First-principles data

When Al3Mn4Ti2(01-11) surface (P-3m1) is calculated with r²SCAN, the surface formation energy is 1.84 J m-2. We ran r2SCAN+U on SrLaFeSnO6 (Pc) and found that its bulk modulus B0 is 168 GPa. We ran an optimally tuned hybrid (PBE-based, with a spin-orbit correction) on La2Mo2O9 (P1) and found that its calculated difference between the minimum direct gap and the fundamental gap with the optimally tuned hybrid functional is 0.00 eV. When Cd4CsAs3 (P4/mmm) is calculated with HSE06, the calculated direct band gap is 0.83 eV. When MnZnSi2O6(010) surface (P21/c) is calculated with r2SCAN+U, the ionization energy is 6.27 eV. We ran r²SCAN on Mg3B2O6(011) surface (Pnnm) and found that its ionization energy is 6.63 eV. When ZrCu2Se3(20-1) surface (C2/m) is calculated with the study of adsorption in HSE06 (starting from r2SCAN's structures) (remark: at this coverage), the adsorption energy E_ads of OH calculated with the HSE06 hybrid functional is 0.37 eV, the adsorption energy E_ads of SH calculated with the HSE06 hybrid functional is 0.69 eV and the OH adsorption energy minus SH adsorption energy with the HSE06 hybrid functional is -0.32 eV. When IrMg2O4(100) surface (C2221) is calculated with r²SCAN, the surface formation energy is 1.52 J m-2. We ran r2SCAN+rVV10 on GaBiTeO6 (P312) and found that its modulus of rigidity is 69 GPa and its Young's modulus of elasticity is 180 GPa. When B1 HfN is calculated with r2SCAN+rVV10, the density is 13.89 g/cm^3, the cohesive energy of the solid is 7.71 eV per atom and the electronic density of states at the Fermi level N(EF) is 0.295 per eV per atom. Experimentally, it has a density of 14 g/cm³ (theoretical density) and a cohesive energy of 7.99 eV per atom (NaCl type). When Be3Mo2B2(001) surface (C2/m) is calculated with r²SCAN, the E_vac − EF is 3.99 eV. When Zn7Mo (Fm-3m) is calculated with PBEsol, the magnetization M is 0.00 μ_B/atom. When CuAl2-type Mo2B is calculated with r²SCAN, the heat of formation is -0.33 eV per atom. In experiments on Mo2B (I4/mcm), the formation enthalpy is -106.8 kJ/mol (tetragonal). We ran LDA on a neutral Sn vacancy in BaAuSn3 (I4mm) and found that its change in total cell magnetization due to one vacancy is 0.00 μ_B. When ScSe3 (P21/m) is calculated with optB86b-vdW, the cell volume per atom is 23.1 A^3/atom. We ran r²SCAN on Sc4Pd3In (Im-3m) and found that its magnetization M is 0.00 μ_B/atom.